| Formula | Symmetry | Case | Theory | Remark | Result |
|---|---|---|---|---|---|
| orthorhombic HgCd2S2Te (010) surface | Imm2 | 12.9 Å film | TPSS | - | electron affinity 4.3 eV |
| orthorhombic Fe2Ti4As3 (010) surface | Amm2 | 22.1 Å film | r²SCAN+rVV10 | doubtful | magnetic moment 0.4 μB/atom |
| rock-salt zinc monoxide | Fm-3m | Br substituting for O, 1 in 16 | r²SCAN | - | lattice constant a 4.379 Å; mean distance from the doped site to its 6 nearest neighbours 2.429 Å; change in volume per atom 7.380 % |
| Sb2Te3Se2 | Cm | - | HSE06+D3(BJ) | - | calculated band gap 0.4 eV |